DFT results

Q: What does DFT (PBEsol) give for AlPtSr2 (R3m, No. 160) (under uniaxial strain of +2% in the [11-20] direction)?
A: The calculated E_gap is 0.00 eV.

Q: What does HSEsol give for chalcopyrite As2CdSn?
A: The calculated E_gap is 0.18 eV.
When As2CdSn (I-42d) is measured, the band gap is 0.26 eV (chalcopyrite, 0 K).

Q: What does PBEsol+DMFT give for C2MgMnO6 (R-3, No. 148) (biaxially strained by -1% in the (10-10) plane)?
A: The calculated E_gap is 4.88 eV.

Task: estimate the HISS result for Sc2VZn (P4/mmm, No. 123) (in the Sc2NbZn lattice).
Answer: calculated E_gap 0.00 eV

Q: What does r2SCAN+SOC give for HfMnRuTi (P4mm, No. 99)?
A: The calculated E_gap is 0.00 eV.

Task: estimate the DFT-LDA result for SeZr2 (P63/mmc, No. 194) (+1.5% biaxial strain parallel to (11-20), zero out-of-plane strain).
Answer: calculated E_gap 0.00 eV

Task: estimate the HSE06 hybrid DFT result for Ta2V (I4/mmm, No. 139).
Answer: calculated E_gap 0.00 eV

Task: estimate the HSE06 hybrid DFT result for CdHg4S5 (R3m, No. 160) (in the Hg4ZnS5 lattice).
Answer: calculated E_gap 0.69 eV